First-principles data

crystal & case & method & breaking Zr–Cl bond length [Å] & Mayer bond order of the scissile zirconium–chlorine bond & breaking H–O bond length [Å] & Mayer bond order of the scissile hydrogen–oxygen bond & forming Zr–O bond length [Å] & Zr–O Mayer bond order (forming bond) \\
\hline
gas-phase protonolysis TS for ZrCl$_4$ + CH$_3$CH(CH$_3$)OH → Zr(CH$_3$CH(CH$_3$)O)Cl$_3$ + HCl & S = 0 pathway & ωB97X-D3(BJ) & 2.78 & 0.41 & 1.41 & 0.21 & 1.99 & 0.77 \\